First-principles data

Formula, System, Theory, Remark, Result
H3PO4 attack on a Ga(OH)2(H2O)-PH2 cluster representing GaP with Ga–P bond rupture in aqueous medium, "microsolvated by 4 extra waters, 1 mol/L etchant, metal binds the entering ligand first", PBE0-D3(BJ)/SMD//B3LYP-D4, "this method missed its lab check; in ωB97M-V/SMD it lies below a neighboring minimum, so is no barrier from that side; includes the metal's uptake of water; the metal may hold too few waters", ΔG‡ for Ga-P bond cleavage via TS3 measured from the separated reactants at 25 °C -17.8 kJ mol⁻¹
cleavage of the Si–O bond by aqueous HF2⁻ in the SiF3-OSiH3 cluster model of SiO2, "explicit solvation by 6 further H2O, 1 mol dm⁻³ etchant, by an associative mechanism", PBE0-D3(BJ)/SMD//B3LYP-D4, "this method missed its lab check; in ωB97M-V/SMD it lies below a neighboring minimum, so is no barrier from that side", Gibbs free energy of TS3 (H transfer) relative to the separated reactants at 25 °C -29.4 kJ mol⁻¹
OH⁻-mediated Si–N bond breaking in the Si(OH)3-NHSiH3 cluster model of silicon nitride in water, "explicit solvation by 6 further H2O, 1 mol dm⁻³ etchant, by an associative mechanism", LC-ωPBE-D3(BJ)/SMD//B3LYP-D4, "this method missed its lab check; in ωB97M-V/SMD it lies below a neighboring minimum, so is no barrier from that side", ΔG‡ for Si-N bond cleavage via TS3 measured from the separated reactants at 25 °C 14.8 kJ mol⁻¹
HBr attack on an In(OH)2(H2O)-PH2 cluster representing InP with In–P bond rupture in aqueous medium, "via initial addition of the incoming ligand to the metal, 1 M etchant as a preformed complex, 3 added explicit waters", r2SCAN-D4/SMD//B3LYP-D4, "this method missed its lab check; in ωB97M-V/SMD it lies below a neighboring minimum, so is no barrier from that side; includes the metal's uptake of water; the metal may hold too few waters", ΔG‡ for In-P bond cleavage via TS3 measured from the separated reactants at 25 °C -33.1 kJ mol⁻¹
HF attack on a Si(OH)2F-OSiH3 cluster representing SiO2 with Si–O bond rupture in aqueous medium, "explicit solvation by 4 further H2O, 1 mol dm⁻³ etchant, by an associative mechanism", PBE0-D3(BJ)/SMD//B3LYP-D4, "this method missed its lab check; in ωB97M-V/SMD it lies below a neighboring minimum, so is no barrier from that side", ΔG‡ for Si-O bond cleavage via TS3 measured from the separated reactants at 25 °C 40.8 kJ mol⁻¹
Zr-O bond-breaking reaction in aqueous etching of Zr silicate by the F⁻ ion (cluster model ZrF3-OSi(OH)3), "microsolvated by 3 extra waters, 1 mol/L etchant, metal binds the entering ligand first", r2SCAN-D4/SMD//B3LYP-D4, "this method missed its lab check; no saddle was found, so a constrained structure stands in for it; includes the metal's uptake of water; the metal may hold too few waters; forms with a further bridge, which can be much lower, were left out", ΔG‡ for Zr-O bond cleavage via TS3 measured from the separated reactants at 25 °C -62.5 kJ mol⁻¹
Si–Ge bond cleavage in SiH2(GeH3)-GeH3 (a cluster model of SiGe) by aqueous F⁻ in the presence of NH4⁺, "3 extra explicit H2O, [preassociated etchant] = 1 M, associative mechanism", r2SCAN-D4/SMD//B3LYP-D4, "this method missed its lab check; no saddle was found, so a constrained structure stands in for it", ΔG‡ for Si-O bond formation via TS3 measured from the separated reactants at 25 °C 82.2 kJ mol⁻¹
Y–O bond cleavage in YF2(H2O)-OY(OH)2(H2O) (a cluster model of Y2O3) by F⁻ in aqueous solution, "microsolvated by 3 extra waters, 1 mol/L etchant, metal binds the entering ligand first", r2SCAN-D4/SMD//B3LYP-D4, "this method missed its lab check; in ωB97M-V/SMD it lies below a neighboring minimum, so is no barrier from that side; includes the metal's uptake of water; the metal may hold too few waters; forms with a further bridge, which can be much lower, were left out", ΔG‡ for Y-O bond cleavage via TS3 measured from the separated reactants at 25 °C -50.5 kJ mol⁻¹
F⁻-mediated scission of the Si-Si σ bond in SiH3-SiH3 in water (cluster model of silicon), "cluster-continuum, 1 added explicit waters, etchant at 1 M, addition–elimination via an adduct", PBE0-D3(BJ)/SMD//B3LYP-D4, "this method missed its lab check; no saddle was found, so a constrained structure stands in for it; with so few waters the separated reactants lie too high, so the etchant seems too reactive", ΔG‡ for Si-O bond formation via TS3 measured from the separated reactants at 25 °C 58.1 kJ mol⁻¹
Si-O bond-breaking step in wet etching of Ti silicate by aqueous OH⁻ (cluster model SiF3-OTi(OH)3), "explicit solvation by 3 further H2O, 1 mol dm⁻³ etchant, by an associative mechanism", r2SCAN-D4/SMD//B3LYP-D4, "this method missed its lab check; in ωB97M-V/SMD it lies below a neighboring minimum, so is no barrier from that side; includes the metal's uptake of water; the metal may hold too few waters; forms with a further bridge, which can be much lower, were left out", Gibbs free energy of TS3 (H transfer) relative to the separated reactants at 25 °C -49.0 kJ mol⁻¹
aqueous oxidation of the Si-Si bond of SiH2(NH2)-SiH3 (a cluster model of silicon-rich nitride) by H2O2, "microsolvated by 3 additional H2O, c(etchant) = 1 mol/L, oxidation in multiple steps", ωB97M-V/C-PCM//B3LYP-D4, "this method missed its lab check; probably too high, as this functional overestimates saddles with a long O-O bond", "Gibbs energy of the third transition state relative to the separated reactants (2 Si-O bonds form, Si-Si breaks and O-O breaks, 25 °C) 47.8 kJ/mol"
"wet-etch step in which water, with the help of H3PO4(aq), cleaves the B-O bond of B(OH)F-OSi(OH)3 (model cluster for borosilicate glass)", "explicit solvation by 3 further H2O, 1 mol dm⁻³ etchant, by an associative mechanism", r2SCAN-D4/SMD//B3LYP-D4, this method missed its lab check, Gibbs free energy of TS3 (H transfer) relative to the separated reactants at 25 °C 18.6 kJ mol⁻¹; ΔG(separated reactants → adduct IM3) at 25 °C 13.0 kJ mol⁻¹
cleavage of the Si–N bond by aqueous OH⁻ in the SiF3-NHSi(CH3)3 cluster model of SiCN, "explicit solvation by 3 further H2O, 1 mol dm⁻³ etchant, by an associative mechanism", ωB97M-V/C-PCM//B3LYP-D4, "this method missed its lab check; in ωB97M-V/SMD it lies below a neighboring minimum, so is no barrier from that side", Gibbs free energy of TS3 (H transfer) relative to the separated reactants at 25 °C -23.7 kJ mol⁻¹
the aqueous cleavage of the Si-N bond of Si(OH)2F-NHSiH3 (a cluster model of silicon nitride) by OH⁻ with N(CH3)4⁺, "3 further explicit waters, etchant at 1 mol/L, its parts already together, associative path", ωB97M-V/SMD//B3LYP-D4, "this method missed its lab check; in ωB97M-V/SMD it lies below a neighboring minimum, so is no barrier from that side", Gibbs free energy of TS3 (H transfer) relative to the separated reactants at 25 °C -1.1 kJ mol⁻¹
aqueous cleavage of the Si-As bond of SiH2(OH)-AsH2 (a cluster model of arsenic-doped silicon) by acid hydrolysis with H3O⁺, "explicit solvation by 3 further H2O, 1 mol dm⁻³ etchant, by an associative mechanism", r2SCAN-D4/SMD//B3LYP-D4, "this method missed its lab check; the vibrations don't confirm a saddle; probably too high, as the hydronium must stay beside the bond", "relative Gibbs energy of TS3 (Si-As scission and H transfer, 25 °C, separated reactants = 0) 50.8 kJ mol⁻¹"
Si-Si scission by OH⁻(aq) (Si model cluster: Si(OH)3-SiF3), "explicit solvation by 3 further H2O, 1 mol dm⁻³ etchant, by an associative mechanism", LC-ωPBE-D3(BJ)/SMD//B3LYP-D4, "this method missed its lab check; in ωB97M-V/SMD it lies below a neighboring minimum, so is no barrier from that side", "TS3 Gibbs energy vs. free reactants (2 H transfers, 25 °C) 5.1 kJ mol⁻¹"
Si–N bond scission by N(CH3)4⁺/OH⁻ in water for the Si(NHSiH3)(OH)2-NHSiH3 cluster model of silicon nitride, "3 extra explicit H2O, [preassociated etchant] = 1 M, associative mechanism", ωB97M-V/C-PCM//B3LYP-D4, "this method missed its lab check; in ωB97M-V/SMD it lies below a neighboring minimum, so is no barrier from that side", "relative Gibbs energy of TS3 (Si-N scission and H transfer, 25 °C, separated reactants = 0) 35.9 kJ mol⁻¹"
aqueous cleavage of the Si-As bond of SiH2(OH)-AsH2 (a cluster model of arsenic-doped silicon) by HF with H3O⁺, "3 extra explicit H2O, [preassociated etchant] = 1 M, associative mechanism", PBE0-D3(BJ)/SMD//B3LYP-D4, "this method missed its lab check; in ωB97M-V/SMD it lies below a neighboring minimum, so is no barrier from that side", Gibbs free energy of TS3 (H transfer) relative to the separated reactants at 25 °C 29.5 kJ mol⁻¹
"Si-Si bond rupture of SiF2-Si under attack by F⁻ (with NH4⁺) in aqueous solution, on an edge of a ten-atom cage of silicon with H caps, as on a (100) face (cluster model)", "3 extra explicit H2O, [preassociated etchant] = 1 M, associative mechanism", ωB97M-V/SMD//B3LYP-D4, "this method missed its lab check; in ωB97M-V/SMD it lies below a neighboring minimum, so is no barrier from that side", ΔG‡ for Si-O bond formation via TS3 measured from the separated reactants at 25 °C 33.2 kJ mol⁻¹